{"formula": "MoW₇Se₁₆", "sg": "P6̄m2, #187", "xc": "r²SCAN", "electron-phonon coupling λ with 0.05 electrons per atom in r2SCAN": 0.99, "logarithmic mean energy of the phonons that couple with 0.05 electrons per atom in r2SCAN [meV]": 10.1, "superconducting temperature by anisotropic theory with 0.05 electrons per atom in r2SCAN [K]": 8.0, "superconducting temperature with 0.05 electrons per atom in r2SCAN [K]": 8.1}
{"formula": "NbTaHg₂H₂S₄", "sg": "P3m1, #156", "xc": "r²SCAN", "electron-phonon coupling λ with 0.05 electrons per atom in r2SCAN": 1.05, "logarithmic mean energy of the phonons that couple with 0.05 electrons per atom in r2SCAN [meV]": 13.1, "superconducting temperature by anisotropic theory with 0.05 electrons per atom in r2SCAN [K]": 19.1, "superconducting temperature with 0.05 electrons per atom in r2SCAN [K]": 11.2}
{"formula": "WSe₂", "sg": "P6₃/mmc, #194", "xc": "r²SCAN", "electron-phonon coupling λ with 0.05 electrons per atom in r2SCAN": 0.44, "logarithmic mean energy of the phonons that couple with 0.05 electrons per atom in r2SCAN [meV]": 12.7, "superconducting temperature by anisotropic theory with 0.05 electrons per atom in r2SCAN [K]": 1.0, "superconducting temperature with 0.05 electrons per atom in r2SCAN [K]": 1.0}